DFT results

1. Ga4Ir3NiSr2 [P-4m2, #115]: r2SCAN Bader partial charge averaged over Sr sites 1.40 e, Bader partial charge averaged over Ni sites -0.26 e, Bader partial charge averaged over Ir sites -1.35 e, Bader partial charge averaged over Ga sites 0.38 e
2. Sc8Ta [I4/mmm]: r2SCAN Bader partial charge averaged over Sc sites 0.51 e, Bader partial charge averaged over Ta sites -4.08 e
3. AlAu6Cu5 [P2/m, #10]: r2SCAN Bader partial charge averaged over Cu sites 0.34 e, Bader partial charge averaged over Au sites -0.61 e, Bader partial charge averaged over Al sites 1.98 e
4. ZnCuTe2 [I-42d, #122]: r2SCAN+rVV10 Bader partial charge averaged over Cu sites 0.23 e, Bader partial charge averaged over Zn sites 0.53 e, Bader partial charge averaged over Te sites -0.38 e
5. RuSrSbO6 [P312, #149]: r2SCAN Bader partial charge averaged over Sr sites 1.71 e, Bader partial charge averaged over Ru sites 2.14 e, Bader partial charge averaged over Sb sites 3.02 e, Bader partial charge averaged over O sites -1.15 e
6. Ni2Ge3S3 [R-3, #148]: r2SCAN Bader partial charge averaged over Ni sites 0.22 e, Bader partial charge averaged over Ge sites 0.63 e, Bader partial charge averaged over S sites -0.78 e
7. BiY4Te2Se [P2/m, #10]: r2SCAN+rVV10 Bader partial charge averaged over Y sites 1.66 e, Bader partial charge averaged over Bi sites -1.81 e, Bader partial charge averaged over Te sites -1.53 e, Bader partial charge averaged over Se sites -1.76 e
8. Co2F5 [P-1, #2]: r2SCAN+U Bader partial charge averaged over Co sites 1.79 e, Bader partial charge averaged over F sites -0.72 e
9. PuCoCdO6 [P-31c, #163]: r2SCAN+U Bader partial charge averaged over Cd sites 1.46 e, Bader partial charge averaged over Co sites 1.52 e, Bader partial charge averaged over Pu sites 2.74 e, Bader partial charge averaged over O sites -0.95 e
10. Sr3LaFe2Ta2O12 [P1]: r2SCAN+U Bader partial charge averaged over Sr sites 1.63 e, Bader partial charge averaged over La sites 2.16 e, Bader partial charge averaged over Fe sites 1.73 e, Bader partial charge averaged over Ta sites 2.95 e, Bader partial charge averaged over O sites -1.37 e
11. GaCuNb [P21/m, #11]: r2SCAN Bader partial charge averaged over Nb sites 0.66 e, Bader partial charge averaged over Cu sites -0.21 e, Bader partial charge averaged over Ga sites -0.45 e
12. rhombohedral As2Te3: r2SCAN+rVV10 Bader partial charge averaged over As sites 0.20 e, Bader partial charge averaged over Te sites -0.13 e
13. PtK6As2 [R-3m, #166]: r2SCAN+rVV10 Bader partial charge averaged over K sites 0.70 e, Bader partial charge averaged over Pt sites -1.09 e, Bader partial charge averaged over As sites -1.55 e
14. SrPd12 [I4/mmm]: r2SCAN Bader partial charge averaged over Sr sites 1.44 e, Bader partial charge averaged over Pd sites -0.12 e
15. Al14Fe3Y2 [P63/mmc, #194]: r2SCAN Bader partial charge averaged over Y sites 1.54 e, Bader partial charge averaged over Fe sites -4.30 e, Bader partial charge averaged over Al sites 0.70 e
16. MgRa2Cl6 [P21/c, #14]: r2SCAN+rVV10 Bader partial charge averaged over Ra sites 1.67 e, Bader partial charge averaged over Mg sites 1.73 e, Bader partial charge averaged over Cl sites -0.84 e
17. CuPt2Ca4 [R-3m, #166]: r2SCAN Bader partial charge averaged over Ca sites 1.31 e, Bader partial charge averaged over Pt sites -2.21 e, Bader partial charge averaged over Cu sites -0.81 e
18. Al8Cu4Th [I4/mmm, #139]: r2SCAN Bader partial charge averaged over Th sites 1.28 e, Bader partial charge averaged over Cu sites -1.26 e, Bader partial charge averaged over Al sites 0.47 e
19. CuPd6La2 [C2/m, #12]: r2SCAN Bader partial charge averaged over La sites 1.57 e, Bader partial charge averaged over Pd sites -0.52 e, Bader partial charge averaged over Cu sites -0.02 e
20. MgGeS3O12 [R3c, #161]: r2SCAN Bader partial charge averaged over Mg sites 1.80 e, Bader partial charge averaged over Ge sites 2.71 e, Bader partial charge averaged over S sites 4.13 e, Bader partial charge averaged over O sites -1.41 e
21. Sr2ZnReO6 [P21/c]: r2SCAN Bader partial charge averaged over Sr sites 1.64 e, Bader partial charge averaged over Zn sites 1.41 e, Bader partial charge averaged over Re sites 2.81 e, Bader partial charge averaged over O sites -1.25 e
22. In2ZnMg4Sr [R-3m, #166]: r2SCAN Bader partial charge averaged over Sr sites 1.25 e, Bader partial charge averaged over Mg sites 1.29 e, Bader partial charge averaged over Zn sites -1.65 e, Bader partial charge averaged over In sites -2.37 e
23. SnRh5Mg2P2 [P4/mbm, #127]: r2SCAN Bader partial charge averaged over Mg sites 1.66 e, Bader partial charge averaged over Rh sites -0.64 e, Bader partial charge averaged over Sn sites 0.48 e, Bader partial charge averaged over P sites -0.30 e
24. InZnON [Pmc21, #26]: r2SCAN Bader partial charge averaged over Zn sites 1.16 e, Bader partial charge averaged over In sites 1.66 e, Bader partial charge averaged over O sites -1.30 e, Bader partial charge averaged over N sites -1.52 e